Computed values

AgInIrMg (P-42m) by DFT-r2SCAN => density of states within about 0.4 eV of the Fermi energy 0.334 states/eV per atom, energy difference ΔE with respect to the F-43m ordered configuration -3.906 meV/atom
trilayer nickelate La4Ni3O8, at 8 gigapascals by DFT-PBEsol => density of states within about 0.4 eV of the Fermi energy 0.290 states/eV per atom
Al4Ni3Pt9 (Amm2) by DFT-PBEsol => density of states within about 0.4 eV of the Fermi energy 0.692 states/eV per atom
Hf3S2Se10Sn3 (Cm) by DFT (LDA) => density of states within about 0.4 eV of the Fermi energy 0.317 states/eV per atom
NbPd10V (C2/m) by DFT-PBEsol => density of states within about 0.4 eV of the Fermi energy 0.841 states/eV per atom, spin polarisation near the Fermi level 16.42 %, max. atomic spin moment ms 0.854 Bohr magnetons
CaCoY (Cmcm), AFM, alternating (001) planes by DFT-r2SCAN => density of states within about 0.4 eV of the Fermi energy 0.846 states/eV per atom, max. atomic spin moment ms 1.341 Bohr magnetons, total energy with respect to the ferromagnetically initialised solution 152.7 meV per Co atom
Co2Mn3Ni4Pt3 (P2/m) by DFT-r2SCAN => density of states within about 0.4 eV of the Fermi energy 0.766 states/eV per atom, spin polarisation near the Fermi level -43.38 %, max. atomic spin moment ms 3.726 Bohr magnetons
Nb5Si8Zr3 (Pm) by mBEEF => density of states within about 0.4 eV of the Fermi energy 0.466 states/eV per atom
Al9NiRu2Ti4 (P4mm) by DFT-PBEsol => density of states within about 0.4 eV of the Fermi energy 0.693 states/eV per atom, GH 68.88 GPa, aggregate Young's modulus Y (VRH) 177.4 GPa, second-order elastic constant C11 210.9 GPa, second-order elastic constant C12 94.18 GPa, second-order elastic constant C13 114.4 GPa
RhTa (Pmma) by optB86b-vdW => density of states within about 0.4 eV of the Fermi energy 0.826 states/eV per atom
La2Y3PdPt (P-1), +0.75% biaxial strain in the (001) plane by DFT-r2SCAN => density of states within about 0.4 eV of the Fermi energy 1.136 states/eV per atom, strain energy Es 0.813 meV/atom, ⟨σ∥⟩ (tension positive) 0.567 GPa
CrNbN2 (Cm) by DFT-PBEsol => density of states within about 0.4 eV of the Fermi energy 0.315 states/eV per atom, max. atomic spin moment ms 2.248 Bohr magnetons